First-principles data

## an N vacancy near the interface of SiO2 on GaN(1-100), 1.7 Å into the GaN from interface 1, at a site bonded to 4 Ga
HISS results
remark: one site in one model; a metastable level in HSE06; includes a wider rearrangement of the stack; the same calculation in HSE06 missed its lab check
transition level above valence band of GaN (0/-1): 3.47 eV